First-principles data

| compound | system | theory | remark | result |
|---|---|---|---|---|
| reaction HCOOH* + Br* → HCOO* + HBr* on Mo(110) precovered with 5.3 Br per nm² | 1.12 nm² cell | harmonic transition-state theory on r2SCAN+rVV10//rev-vdW-DF2 | the same calculation in rev-vdW-DF2 missed its lab check on clean surfaces' barriers; the layer rearranges into a higher form than its reference, and a lower one may exist | log10 of the forward rate constant in s⁻¹ (200 °C, per site at unit coverages) -0.6; log10 of the forward rate constant in s⁻¹ (300 °C, per site at unit coverages) 1.8; log10 of the forward rate constant in s⁻¹ (400 °C, per site at unit coverages) 3.5; log10 of the backward rate constant in s⁻¹ (300 °C, per site at unit coverages) 9.6 |
| reaction RuCp2* → Ru(Cp)* + (Cp)* on Ru(10-15) | - | harmonic transition-state theory on r2SCAN+rVV10//rev-vdW-DF2 | the same calculation in rev-vdW-DF2 missed its lab check on barriers; DFT didn't follow the whole path | log10 of the forward rate constant in s⁻¹ (200 °C) 12.2; log10 of the forward rate constant in s⁻¹ (300 °C) 12.2; log10 of the forward rate constant in s⁻¹ (400 °C) 12.1; log10 of the backward rate constant in s⁻¹ (300 °C, per site at unit coverages) -3.4; log10 of the reaction probability per collision from the gas (300 °C) 0.0 |